Calculated properties

[r²SCAN] Mg6VO8 (space group Fm-3m), (110) surface: E_ads(H) on an anion = -0.33 eV